Q: What does PBEsol give for the band of the C-C stretch of CH2 bonded to C and Si (mixed with the C-C stretch of CH3 bonded to C; one mode per cell) at the reacting site after the step O-H* + Si(nPr)Cl3 → O-Si(nPr)Cl2* + HCl on amorphous SiO2 with 4.1 OH per nm² (1.5 nm² cell) (remark: not checked against measurements; one small patch, and a learned potential made the glass; the product may have lower forms; rough, from few k-points)?
A: The total in-plane IR intensity per cell (both components added) is 10 km/mol.

Q: What does r2SCAN+rVV10 give for the band of the skeletal bend at CH bonded to two C and Ru (mixed with the skeletal bend at Ru bonded to five C and two Si; bend of CH bonded to two C and Ru; the higher in wavenumber of 2 such; one mode per cell) at the reacting site after the step Si-H* + Ru(EtCp)(dmpd) → Si-Ru(EtCp)* + Hdmpd (dmpd = 2,4-dimethylpentadienyl) on H/Si(100)-(2×1) at 1 ML coverage (one H on each dimerized Si) (1.2 nm² cell) (remark: not checked against measurements; the product may have lower forms)?
A: The IR intensity per cell from the dynamic dipole normal to the surface is 0.1 km/mol.